* β-gallium sesquioxide [C2/m], complex of carbon at the oxygen position and calcium at the gallium position (CO–CaGa), charge 0, spin 1/2, on the O site with 3 Ga at a mean 1.91 Å and the Ga site with 6 O at a mean 2.00 Å, about C1 symmetry, nucleus: Ga with 3 O at 1.84 to 1.87 Å and 1 C at 1.95 Å, 1.95 Å from the atom with the most spin: HSE06 nuclear quadrupole coupling constant (NQCC) of gallium-69 -35.5 MHz, η_EFG 0.40, site spin magnetisation (Voronoi-cell integration) 0.013 electrons, atomic s spin population ρs (PAW sphere) -0.005 electrons, spin-up minus spin-down p occupation in the atom's PAW sphere -0.001 electrons, d-projected spin magnetization within the atom's PAW sphere 0.012 electrons
* α-gallium mononitride, complex of calcium at the gallium position and an interstitial hydrogen atom (Ca_Ga–H_i), charge +1, spin 1/2, about C1 symmetry, nucleus: Ga with 4 N at 1.93 to 1.95 Å, 4.69 Å from the atom with the most spin: DD-PBE0 on HSE06 geometries (remark: the sign means little, as η is near 1) nuclear quadrupole coupling constant (NQCC) of gallium-69 -5.90 MHz